DFT results

SnSr2Te4 [Ama2, orthorhombic] by r²SCAN+rVV10 => Bader volume averaged over Sr sites 21.4 Å3, Bader volume averaged over Sn sites 23.8 Å3, Bader volume averaged over Te sites 47.5 Å3
Bi3Pd4 [I4/mmm, tetragonal] by r2SCAN meta-GGA => Bader volume averaged over Pd sites 18.7 Å3, Bader volume averaged over Bi sites 22.1 Å3
F9Li2PuRb3 [P-3m1, trigonal] by r²SCAN+U => Bader volume averaged over Rb sites 24.1 Å3, Bader volume averaged over Li sites 3.3 Å3, Bader volume averaged over Pu sites 15.9 Å3, Bader volume averaged over F sites 16.1 Å3
Ca2H2SnSr [Cmcm, orthorhombic] by r2SCAN meta-GGA => Bader volume averaged over Sr sites 20.7 Å3, Bader volume averaged over Ca sites 16.2 Å3, Bader volume averaged over Sn sites 64.4 Å3, Bader volume averaged over H sites 11.7 Å3
RbBa2Os3O12 [R-3m] by r2SCAN meta-GGA => Bader volume averaged over Rb sites 20.3 Å3, Bader volume averaged over Ba sites 25.3 Å3, Bader volume averaged over Os sites 9.9 Å3, Bader volume averaged over O sites 13.2 Å3
AlBaIrZn2 [P4/mmm, tetragonal] by r2SCAN meta-GGA => Bader volume averaged over Ba sites 27.7 Å3, Bader volume averaged over Ir sites 34.5 Å3, Bader volume averaged over Zn sites 19.8 Å3, Bader volume averaged over Al sites 13.2 Å3
Ca6N5V [P6_3/mcm, hexagonal] by r2SCAN meta-GGA => Bader volume averaged over Ca sites 13.7 Å3, Bader volume averaged over V sites 20.5 Å3, Bader volume averaged over N sites 21.0 Å3
F8NiSb2 [C2/c, monoclinic] by r²SCAN+U => Bader volume averaged over Ni sites 8.8 Å3, Bader volume averaged over Sb sites 19.9 Å3, Bader volume averaged over F sites 15.5 Å3
Au4PdTi [P2_1/m, monoclinic] by r2SCAN meta-GGA => Bader volume averaged over Ti sites 10.0 Å3, Bader volume averaged over Pd sites 16.2 Å3, Bader volume averaged over Au sites 18.5 Å3
C14H10BrN3O3 [P1, triclinic] by r²SCAN+rVV10 => Bader volume averaged over C sites 10.2 Å3, Bader volume averaged over H sites 5.9 Å3, Bader volume averaged over O sites 16.4 Å3, Bader volume averaged over N sites 11.5 Å3, Bader volume averaged over Br sites 37.0 Å3
K3S6UY2 [C2/m, monoclinic] by r²SCAN+rVV10 => Bader volume averaged over K sites 20.8 Å3, Bader volume averaged over Y sites 14.7 Å3, Bader volume averaged over U sites 21.4 Å3, Bader volume averaged over S sites 33.3 Å3
Sr3O2(PO4) [Cmc21] by r2SCAN meta-GGA => Bader volume averaged over Sr sites 17.6 Å3, Bader volume averaged over P sites 2.9 Å3, Bader volume averaged over O sites 17.5 Å3
S6ScSr2Ta [P2_1/c, monoclinic] by r2SCAN meta-GGA => Bader volume averaged over Sr sites 18.4 Å3, Bader volume averaged over Sc sites 10.1 Å3, Bader volume averaged over Ta sites 11.9 Å3, Bader volume averaged over S sites 28.0 Å3
CuCo(PO4)2 [P21/m] by r²SCAN+U => Bader volume averaged over Cu sites 10.2 Å3, Bader volume averaged over Co sites 8.2 Å3, Bader volume averaged over P sites 2.8 Å3, Bader volume averaged over O sites 14.7 Å3
FINa6O8S2 [Fm-3m, cubic] by r2SCAN meta-GGA => Bader volume averaged over Na sites 8.5 Å3, Bader volume averaged over S sites 3.6 Å3, Bader volume averaged over I sites 51.9 Å3, Bader volume averaged over O sites 18.1 Å3, Bader volume averaged over F sites 13.2 Å3
CoIr [Cm, monoclinic] by r2SCAN meta-GGA => Bader volume averaged over Co sites 10.0 Å3, Bader volume averaged over Ir sites 15.5 Å3
Au2SSe [Cm, monoclinic] by r²SCAN+rVV10 => Bader volume averaged over Au sites 23.1 Å3, Bader volume averaged over Se sites 22.9 Å3, Bader volume averaged over S sites 20.9 Å3
AgBr6K2Rh [P-3m1, trigonal] by r²SCAN+rVV10 => Bader volume averaged over K sites 22.9 Å3, Bader volume averaged over Ag sites 20.1 Å3, Bader volume averaged over Rh sites 14.4 Å3, Bader volume averaged over Br sites 35.1 Å3
Ba3Ge4Si2 [C2/m, monoclinic] by r2SCAN meta-GGA => Bader volume averaged over Ba sites 28.7 Å3, Bader volume averaged over Ge sites 29.3 Å3, Bader volume averaged over Si sites 25.1 Å3
LiCm2IrO6 [P2_1/c, monoclinic] by r2SCAN meta-GGA => Bader volume averaged over Li sites 2.9 Å3, mean Bader volume per curium atom 16.1 Å3, Bader volume averaged over Ir sites 11.0 Å3, Bader volume averaged over O sites 12.1 Å3
Ba2CaPo3 [P-3m1] by r²SCAN+rVV10 => Bader volume averaged over Ba sites 30.0 Å3, Bader volume averaged over Ca sites 16.1 Å3, Bader volume averaged over Po sites 57.9 Å3
AgSe4Ti2 [P2/m, monoclinic] by r2SCAN meta-GGA => Bader volume averaged over Ag sites 18.9 Å3, Bader volume averaged over Ti sites 10.0 Å3, Bader volume averaged over Se sites 28.6 Å3
As3Ca3NbO [Pnma, orthorhombic] by r2SCAN meta-GGA => Bader volume averaged over Ca sites 14.4 Å3, Bader volume averaged over Nb sites 16.2 Å3, Bader volume averaged over As sites 39.8 Å3, Bader volume averaged over O sites 17.2 Å3
La3Ru4Si12 [Cmce, orthorhombic] by r2SCAN meta-GGA => Bader volume averaged over La sites 19.4 Å3, Bader volume averaged over Ru sites 18.7 Å3, Bader volume averaged over Si sites 15.8 Å3
MoPtV2 [P4/mmm, tetragonal] by r2SCAN meta-GGA => Bader volume averaged over V sites 10.0 Å3, Bader volume averaged over Mo sites 17.0 Å3, Bader volume averaged over Pt sites 20.9 Å3
CeLiOP [P4/nmm, tetragonal] by r2SCAN meta-GGA => Bader volume averaged over Li sites 3.4 Å3, Bader volume averaged over Ce sites 17.3 Å3, Bader volume averaged over P sites 32.6 Å3, Bader volume averaged over O sites 11.3 Å3
AsPt5Zr [P4/mmm, tetragonal] by r2SCAN meta-GGA => Bader volume averaged over Zr sites 11.4 Å3, Bader volume averaged over Pt sites 18.3 Å3, Bader volume averaged over As sites 13.5 Å3
Nb4Te8Ti [P6_3/mmc, hexagonal] by r²SCAN+rVV10 => Bader volume averaged over Ti sites 11.6 Å3, Bader volume averaged over Nb sites 16.3 Å3, Bader volume averaged over Te sites 32.0 Å3
Bi3Mn4NO15 [P312, trigonal] by r²SCAN+U+rVV10 => Bader volume averaged over Bi sites 18.8 Å3, Bader volume averaged over Mn sites 6.5 Å3, Bader volume averaged over N sites 5.5 Å3, Bader volume averaged over O sites 12.7 Å3
Ca5Pd2Sb [I4/mcm, tetragonal] by r2SCAN meta-GGA => Bader volume averaged over Ca sites 16.8 Å3, Bader volume averaged over Pd sites 40.7 Å3, Bader volume averaged over Sb sites 57.6 Å3
AlPdZn2 [P6_3/mmc, hexagonal] by r2SCAN meta-GGA => Bader volume averaged over Pd sites 23.6 Å3, Bader volume averaged over Zn sites 14.3 Å3, Bader volume averaged over Al sites 8.9 Å3
Tb5Tl3 [I4/mcm, tetragonal] by r2SCAN meta-GGA => Bader volume averaged over Tb sites 22.6 Å3, Bader volume averaged over Tl sites 39.5 Å3